Simulation summary

At the HSE06 level, the v_O–La_Hf center in m-HfO2 (O site, CN = 3 (Hf), d_avg = 2.08 Å, M = 1 μB (q = +2), 0 μB (q = +1)) (remark: from an extrapolated curve; such values missed their lab check) shows a reorganization energy in charge state +2, from the optimized geometry of charge state +1 of 1.09 eV and a Huang–Rhys factor on the q = +2 potential energy surface, starting from the q = +1 structure of 37.